DFT results

Calculations on hexagonal SrMgSi [#194] with r2SCAN yield a first-neighbor distance r(Mg–Si) of 2.67 angstrom and a first-neighbor distance r(Sr–Mg) of 3.44 angstrom. With r2SCAN, we obtain for orthorhombic La3RhSi2 [#62] a mean atoms-in-molecules (AIM) charge on La of 1.34 e, a mean atoms-in-molecules (AIM) charge on Rh of -1.20 e and a mean atoms-in-molecules (AIM) charge on Si of -1.41 e. With r2SCAN, we obtain for tetragonal Y5PtAg4 [#123] a formation energy per atom of -0.52 eV atom⁻¹. Calculations on monoclinic CaYSc2Se4 [#10] with r2SCAN yield a C11 of 135 GPa, a C12 of 40.2 GPa, a C13 of 55.9 GPa, a C22 of 132 GPa, a C23 of 58.8 GPa and a C33 of 115 GPa.